DFT results

When InAlP2 (P-4m2) with Zn on 3.12% of the Al sites (3.4×10²⁰ cm⁻³) (ordered alloy, periodic array of neutral dopants, at the undoped r2SCAN lattice, no spin-orbit coupling) is calculated with LAK on r²SCAN geometries (remark: not checked against measurements), the distance of E_F below the VB edge is 0.131 eV and the conduction band edge energy measured from the Fermi level is 2.428 eV.
We ran LAK on r²SCAN geometries on cadmium-doped GaAlAs2 (P-4m2) containing 6.8×10²⁰ cm⁻³ of substitutional Cd_Al (6.25% of that sublattice) (ordered alloy, periodic array of neutral dopants, at the undoped r2SCAN lattice, no spin-orbit coupling) (remark: not checked against measurements) and found that its Fermi energy below the valence band edge for jellium doping of the pure host to the same hole density is 0.185 eV.
We ran TASK on r²SCAN geometries on bulk InSb (F-43m) in which 3.12% of the antimony sites are occupied by silicon (impurity density 4.5×10²⁰ cm⁻³) (periodic array of neutral dopants, at the undoped r2SCAN+rVV10 lattice, no spin-orbit coupling) (remark: not checked against measurements) and found that its distance of E_F below the VB edge is 0.208 eV and its conduction band edge energy measured from the Fermi level is 0.621 eV.
We ran LAK on r²SCAN geometries on C-doped BAs (F-43m, 6.25% of As sites substituted, 2.3×10²¹ cm⁻³) (periodic array of neutral dopants, at the undoped r2SCAN lattice, no spin-orbit coupling) (remark: not checked against measurements) and found that its hole Fermi energy E_v − E_F of the undoped host at equal hole density in the rigid-band approximation is 0.590 eV and its DOS at the Fermi level in the rigid-band approximation (undoped host, same hole density) is 6.5e+21 per eV per cm³.
When ZnSe (F-43m) with P on 6.25% of the Se sites (1.4×10²¹ cm⁻³) (periodic array of neutral dopants, at the undoped r2SCAN lattice, no spin-orbit coupling) is calculated with TASK on r²SCAN geometries (remark: not checked against measurements), the hole Fermi energy E_v − E_F of the undoped host at equal hole density in the rigid-band approximation is 0.228 eV and the DOS at the Fermi level in the rigid-band approximation (undoped host, same hole density) is 9.3e+21 per eV per cm³.
We ran LAK on r²SCAN geometries on beryllium-doped Si3Ge (P-4m2) containing 7.5×10²⁰ cm⁻³ of substitutional Be_Si (2.08% of that sublattice) (ordered alloy, periodic array of neutral dopants, site beside 2 Si and 2 Ge, at the undoped r2SCAN lattice, site symmetry mm2, no spin-orbit coupling) (remark: not checked against measurements; another form is close in energy, and other methods may prefer it) and found that its Fermi energy below the valence band edge for jellium doping of the pure host to the same hole density is 0.419 eV.
We ran TASK on r²SCAN geometries on AlSb (F-43m) with Zn on 6.25% of the Al sites (1.1×10²¹ cm⁻³) (periodic array of neutral dopants, at the undoped r2SCAN+rVV10 lattice, no spin-orbit coupling) (remark: not checked against measurements) and found that its hole Fermi energy E_v − E_F of the undoped host at equal hole density in the rigid-band approximation is 0.283 eV and its DOS at the Fermi level in the rigid-band approximation (undoped host, same hole density) is 5.9e+21 per eV per cm³.
When bulk InSb (F-43m) in which 1.56% of the antimony sites are occupied by silicon (impurity density 2.3×10²⁰ cm⁻³) (periodic array of neutral dopants, at the undoped r2SCAN+rVV10 lattice, no spin-orbit coupling) is calculated with LAK on r²SCAN geometries (remark: not checked against measurements), the distance of E_F below the VB edge is 0.125 eV and the conduction band edge energy measured from the Fermi level is 0.468 eV.